Cd2HfO4 in Pnma
functional: an independent-particle absorption spectrum (r²SCAN, shifted to HSE06's gap)
independent-particle birefringence Δn in the long-wavelength limit: 0.071
difference in optical absorption threshold between polarizations: 0.13 eV
static refractive index in the independent-particle approximation: 2.10
ε∞ (IPA): 4.40
optical absorption coefficient α at 589 nm: 0.00 per μm
birefringence Δn at 589 nm for a photon energy below the direct gap: 0.076